Computed values

Sc$_6$Ge$_2$BiTe$_3$ (C2/m, No. 12) | r2SCAN | density of states at the Fermi level 0.25 per eV per atom